Calculations on the aqueous cleavage of the Ge-Ge bond of GeH2(GeH3)-GeH3 (a cluster model of germanium) by water (helped by F⁻) (3 further explicit waters, etchant at 1 mol/L, direct path with no adduct) with PBE0-D3(BJ)/SMD//B3LYP-D4 (remark: this method missed its lab check; no saddle was found, so a constrained structure stands in for it) yield a G_TS1 − ΣG(isolated reactants) at 25 °C (forming Ge–O and breaking Ge–Ge with H transfer) of 148.5 kJ mol⁻¹. Calculations on the aqueous cleavage of the Si-O bond of SiF2-O in the ring SiF2O(SiH2O)2 (a cluster model of strained SiO2) by H3PO4 (3 further explicit waters, etchant at 1 mol/L, associative path) with ωB97M-V/C-PCM//B3LYP-D4 (remark: this method missed its lab check; in ωB97M-V/SMD it lies below a neighboring minimum, so is no barrier from that side) yield a ΔG_TS1 relative to the sum of the isolated reactants (Si–O bond making, T = 25 °C) of 34.1 kJ mol⁻¹. Calculations on the aqueous cleavage of the Ge-Ge bond of GeF3-GeH3 (a cluster model of germanium) by HF2⁻ (3 further explicit waters, etchant at 1 mol/L, associative path) with ωB97M-V/C-PCM//B3LYP-D4 (remark: this method missed its lab check; no saddle was found, so a constrained structure stands in for it) yield a ΔG_TS1 relative to the sum of the isolated reactants (Ge–F bond making, T = 25 °C) of 32.7 kJ mol⁻¹. Calculations on the aqueous-phase H2O2 oxidation of the Si(OH)F2-SiH3 cluster model of Si at its Si-Si bond (3 further explicit waters, etchant at 1 mol/L, multistep oxidation) with LC-ωPBE-D3(BJ)/SMD//B3LYP-D4 (remark: this method missed its lab check; in ωB97M-V/SMD it lies below a neighboring minimum, so is no barrier from that side) yield a Gibbs free energy of the first transition state (Si-O bond formation and H transfer) relative to the separated reactants at 25 °C of 44.6 kJ mol⁻¹. With ωB97M-V/C-PCM//B3LYP-D4, we obtain for the aqueous cleavage of the Ge-H bond of Ge(SiH3)2F-H (a cluster model of SiGe) by OH⁻ (3 further explicit waters, etchant at 1 mol/L, associative path) (remark: this method missed its lab check; in ωB97M-V/SMD it lies below a neighboring minimum, so is no barrier from that side) a free energy of TS1 with respect to the isolated reactants at 25 °C (Ge–O formation with 2 H transfers) of 27.4 kJ mol⁻¹. Calculations on the aqueous cleavage of the Ge-Ge bond of Ge(GeH3)2(OH)-GeH3 (a cluster model of germanium) by water (3 further explicit waters, in pure water, direct path with no adduct) with ωB97M-V/C-PCM//B3LYP-D4 (remark: this method missed its lab check; no saddle was found, so a constrained structure stands in for it) yield a Gibbs free energy of the first transition state (Ge-O bond formation and Ge-Ge bond cleavage) relative to the separated reactants at 25 °C of 156.5 kJ mol⁻¹. With ωB97M-V/SMD//B3LYP-D4, we obtain for the aqueous cleavage of the Si-O bond of C8H24O4Si4 (SMILES C[Si]1(C)O[Si](C)(C)O[Si:1](C)(C)[O:2][Si](C)(C)O1, between its mapped atoms) by acid hydrolysis with H3O⁺ (3 further explicit waters, etchant at 1 mol/L, associative path) (remark: this method missed its lab check; a structure keeps a stray imaginary mode; probably too high, as the hydronium must stay beside the bond) a Gibbs free energy of the first transition state (Si-O bond formation and H transfer) relative to the separated reactants at 25 °C of 90.2 kJ mol⁻¹. Calculations on Si–Si bond cleavage by water in the Si cluster model Si(OH)3-SiH3 in the aqueous phase (6 further explicit waters, in pure water, associative path) with ωB97M-V/C-PCM//B3LYP-D4 (remark: this method missed its lab check; in ωB97M-V/SMD it lies below a neighboring minimum, so is no barrier from that side) yield a Gibbs free energy of the first transition state (Si-O bond formation and H transfer) relative to the separated reactants at 25 °C of 79.2 kJ mol⁻¹. Calculations on the aqueous cleavage of the Si-Si bond of SiHF-Si on an edge of a ten-atom cage cut from silicon and capped with H, as on a (100) face (a cluster model of silicon) by F⁻ (3 further explicit waters, etchant at 1 mol/L, associative path) with r²SCAN-D4/SMD//B3LYP-D4 (remark: this method missed its lab check; no saddle was found, so a constrained structure stands in for it; in ωB97M-V/SMD it lies below a neighboring minimum, so is no barrier from that side) yield a ΔG_TS1 relative to the sum of the isolated reactants (Si–F bond making, T = 25 °C) of 32.0 kJ mol⁻¹. With ωB97M-V/C-PCM//B3LYP-D4, we obtain for Ti–O bond cleavage in Ti(OH)3-OTi(OH)3 (a cluster model of TiO2) by HF in aqueous solution (3 further explicit waters, etchant at 1 mol/L, a path on which the metal first binds the new group) (remark: this method missed its lab check; in ωB97M-V/SMD it lies below a neighboring minimum, so is no barrier from that side; includes the metal's uptake of water; the metal may hold too few waters; forms with a further bridge, which can be much lower, were left out) a Gibbs free energy of the first transition state (Ti-F bond formation and H transfer) relative to the separated reactants at 25 °C of 19.6 kJ mol⁻¹. With ωB97M-V/SMD//B3LYP-D4, we obtain for the aqueous reaction in which ethaneperoxoic acid oxidizes GeF3-H at its Ge–H bond (3 further explicit waters, etchant at 1 mol/L, multistep oxidation) (remark: this method missed its lab check; no saddle was found, so a constrained structure stands in for it; in ωB97M-V/SMD it lies below a neighboring minimum, so is no barrier from that side) a Gibbs free energy of the first transition state (Ge-O bond formation and H transfer) relative to the separated reactants at 25 °C of 33.1 kJ mol⁻¹. Calculations on the aqueous oxidation of the Si-Si bond of Si(SiH3)2(OH)-SiH3 (a cluster model of silicon) by H2O2 (3 further explicit waters, etchant at 1 mol/L, multistep oxidation) with PBE0-D3(BJ)/SMD//B3LYP-D4 (remark: this method missed its lab check; in ωB97M-V/SMD it lies below a neighboring minimum, so is no barrier from that side) yield a Gibbs free energy of the first transition state (Si-O bond formation and H transfer) relative to the separated reactants at 25 °C of 74.0 kJ mol⁻¹. Calculations on the aqueous oxidation of the Ge-S bond of GeH2(OH)-SGeH3 (a cluster model of GeS2) by H2O2 (3 further explicit waters, etchant at 1 mol/L, multistep oxidation) with ωB97M-V/SMD//B3LYP-D4 (remark: this method missed its lab check; probably too high, as this functional overestimates saddles with a long O-O bond) yield a Gibbs energy of the first transition state relative to the separated reactants (S-O forms, O-O breaks and 2 H transfers, 25 °C) of 165.1 kJ/mol. Calculations on the splitting of the Si–Br bond in SiH2(SiH3)–Br (a cluster mimicking Si after halogen-based etching) by molecular water under aqueous conditions (3 further explicit waters, in pure water, associative path) with ωB97M-V/C-PCM//B3LYP-D4 (remark: this method missed its lab check; no saddle was found, so a constrained structure stands in for it) yield a ΔG_TS1 relative to the sum of the isolated reactants (Si–O bond making, T = 25 °C) of 27.5 kJ mol⁻¹. Calculations on the aqueous oxidation of the Ge-Ge bond of Ge(GeH3)(OH)2-GeH3 (a cluster model of germanium) by peracetic acid with HF (3 further explicit waters, etchant at 1 mol/L, its parts already together, multistep oxidation) with ωB97M-V/C-PCM//B3LYP-D4 (remark: this method missed its lab check; no saddle was found, so a constrained structure stands in for it) yield a ΔG_TS1 relative to the sum of the isolated reactants (Ge–O bond making, T = 25 °C) of 75.4 kJ mol⁻¹. Calculations on the SiF3-N(SiH3)2 + H2SO4 reaction in water (Si–N bond breaking, silicon nitride cluster model) (3 further explicit waters, etchant at 1 mol/L, its parts already together, associative path) with ωB97M-V/C-PCM//B3LYP-D4 (remark: this method missed its lab check; no saddle was found, so a constrained structure stands in for it) yield a ΔG_TS1 relative to the sum of the isolated reactants (Si–O bond making, T = 25 °C) of 46.5 kJ mol⁻¹. With ωB97M-V/C-PCM//B3LYP-D4, we obtain for the aqueous reaction in which HF breaks the Ge-Ge bond of the Ge model cluster GeHF2-GeH3 (3 further explicit waters, etchant at 1 mol/L, associative path) (remark: this method missed its lab check; in ωB97M-V/SMD it lies below a neighboring minimum, so is no barrier from that side) a Gibbs free energy of the first transition state (Ge-F bond formation and H transfer) relative to the separated reactants at 25 °C of 28.6 kJ mol⁻¹ and a G_rel of the 3rd TS (H transfer, T = 25 °C, zero at separated reactants) of 161.1 kJ mol⁻¹. Calculations on the aqueous cleavage of the Si-H bond of Si(OSiH3)(SiH3)2-H (a cluster model of silicon's native oxide) by F⁻ (3 further explicit waters, etchant at 1 mol/L, associative path) with ωB97M-V/SMD//B3LYP-D4 (remark: this method missed its lab check; no saddle was found, so a constrained structure stands in for it) yield a ΔG_TS1 relative to the sum of the isolated reactants (Si–F bond making, T = 25 °C) of 47.0 kJ mol⁻¹. With r²SCAN-D4/SMD//B3LYP-D4, we obtain for the aqueous cleavage of the Si-O bond of Si(OH)3-OSi(OH)3 (a cluster model of SiO2) by water (4 further explicit waters, in pure water, associative path) (remark: this method missed its lab check; in ωB97M-V/SMD it lies below a neighboring minimum, so is no barrier from that side) a free energy of TS1 with respect to the isolated reactants at 25 °C (Si–O formation with 2 H transfers) of 55.8 kJ mol⁻¹ and a free energy of the second transition state (Si–O bond breaking and hydrogen transfer) with respect to the isolated reactants at 25 °C of 60.0 kJ mol⁻¹. Calculations on the aqueous reaction between the OH⁻ anion and SiH3-F that breaks the Si–F bond (3 further explicit waters, etchant at 1 mol/L, associative path) with ωB97M-V/C-PCM//B3LYP-D4 (remark: this method missed its lab check; no saddle was found, so a constrained structure stands in for it; in ωB97M-V/SMD it lies below a neighboring minimum, so is no barrier from that side) yield a Gibbs free energy of the first transition state (Si-O bond formation and H transfer) relative to the separated reactants at 25 °C of 33.0 kJ mol⁻¹. Calculations on the oxidation of the Ge–Si bond in the SiGe cluster model GeH(SiH3)F-SiH3 by H2O2 in aqueous solution (3 further explicit waters, etchant at 1 mol/L, multistep oxidation) with r²SCAN-D4/SMD//B3LYP-D4 (remark: this method missed its lab check; in ωB97M-V/SMD it lies below a neighboring minimum, so is no barrier from that side) yield a free energy of TS1 with respect to the isolated reactants at 25 °C (Si–O formation with 2 H transfers) of 57.8 kJ mol⁻¹. With r²SCAN-D4/SMD//B3LYP-D4, we obtain for the aqueous cleavage of the Ge-Si bond of Ge(OH)3-SiH3 (a cluster model of SiGe) by HF (3 further explicit waters, etchant at 1 mol/L, associative path) (remark: this method missed its lab check; in ωB97M-V/SMD it lies below a neighboring minimum, so is no barrier from that side) a free energy of TS1 with respect to the isolated reactants at 25 °C (Ge–F formation with 2 H transfers) of 29.9 kJ mol⁻¹, a G_rel(TS2) at 25 °C (Ge–Si bond rupture, isolated reactants = 0) of 158.6 kJ mol⁻¹ and a Gibbs free energy change at 25 °C from the separated reactants to the third transition state (2 H transfers) of 150.2 kJ mol⁻¹. Calculations on Si–Si bond breaking by HF attack on Si(SiH3)2F-SiH3 in water (cluster model for Si) (3 further explicit waters, etchant at 1 mol/L, associative path) with LC-ωPBE-D3(BJ)/SMD//B3LYP-D4 (remark: this method missed its lab check; in ωB97M-V/SMD it lies below a neighboring minimum, so is no barrier from that side) yield a Gibbs free energy of the first transition state (Si-F bond formation and H transfer) relative to the separated reactants at 25 °C of 33.3 kJ mol⁻¹. With r²SCAN-D4/SMD//B3LYP-D4, we obtain for the reaction of OH⁻ with GeH(GeH3)F-H (a germanium cluster model) in water that breaks the Ge–H bond (3 further explicit waters, etchant at 1 mol/L, associative path) (remark: this method missed its lab check; no saddle was found, so a constrained structure stands in for it; in ωB97M-V/SMD it lies below a neighboring minimum, so is no barrier from that side) a ΔG_TS1 relative to the sum of the isolated reactants (Ge–O bond making, T = 25 °C) of 28.4 kJ mol⁻¹.